Formula  Symmetry  Method  Volume [Å³ per atom]
thallium(I) uranate (Tl₂UO₄)  Pbam  r2SCAN  18.6